Computed values

With GGA-PBE, we obtain for the (100) surface plane of PtNiSi2 (space group Pmn21) (film thickness 3.5 Å) a mean distance to the closest neighbouring atom of 2.248 angstrom, a slab thickness d between the centres of the outermost atoms of 1.782 angstrom and a shortest interatomic contact of 2.201 angstrom.

Calculations on the (11-20) surface of ZnSiN2 (space group P3m1) (4.6 Å film) with GGA-PBEsol yield a surface energy per unit area of 1.5 J m⁻².

With PBE+rVV10L, we obtain for I substituting for Se (site 1 of 2) in HfSeS (space group P-3m1) (1 in 16) (remark: doubtful: it includes the strain energy of another functional's geometry) a substitution energy E_sub of 0.3 eV.

With HSE06@PBE, we obtain for a free-standing 2D crystal of Hf3ZrS4Se4 (space group P3m1) (thickness of 2 layers) a theoretical direct band gap of 1.442 eV.

With LDA, we obtain for neutral V_In in ordered In0.5Ga0.5N (space group P-4m2) (cell size N_atoms = 32) a theoretical energy gap between occupied and unoccupied states of 0.000 eV.

With revPBE, we obtain for the (010) surface plane of Sn3GeSi2 (space group Imm2) (4.3 Å film with H-terminated surfaces) an electron affinity (EA) of 3.6 eV.

With GGA-PBE, we obtain for the (110) surface plane of TiMoN (space group I41md) (film thickness 5.9 Å) (remark: doubtful: it includes the strain energy of another functional's geometry) a surface energy per unit area of 2.7 J m⁻².

Calculations on As_Se (site 1 of 3) in Bi2Sb2S3Se3 (space group Cm) (1 of 9 replaced) with PET-OMAD-S+D3(BJ) (machine-learned potential) yield a substitution energy E_sub of 1.1 eV.

With GGA-PBE, we obtain for ilmenite-type NaNbO3 (space group R-3) a theoretical electronic band gap of 4.1 eV. When NaNbO3 (perovskite, Pbcm) is measured, the band gap is 3.3 eV.

With GGA-PBE, we obtain for Ta2NbMoC3 (space group Pm) (remark: doubtful: it includes the strain energy of another functional's geometry) a mixing energy relative to Ta2Nb2C3 and Ta2Mo2C3 in the R3m structure of -7.981 meV per atom.

With revPBE+D3(BJ), we obtain for C_As (site 4 of 6) in InGa2Al3As6 (space group P1) (1 of 12 replaced) (remark: doubtful: it includes the strain energy of another functional's geometry) a substitution energy E_sub of 2.5 eV.

Calculations on the (001) surface plane of CoCrSi2 (space group P21) (film thickness 9.0 Å) with PET-OMat-S (machine-learned potential) yield a surface energy per unit area of 2.1 J m⁻².